Computed values

substitutional Hf at a lattice site 5.2 Å below the ferromagnetic Ni(100) surface by rev-vdW-DF2 -> height of Hf above the clean surface's top atoms -5.13 Å, displacement of Hf from the lattice site 0.07 Å, distance from Hf to the nearest Ni 2.51 Å, Bader charge of Hf 1.38 e, change in the slab's magnetic moment -3.8 μB, largest displacement of a host atom 0.15 Å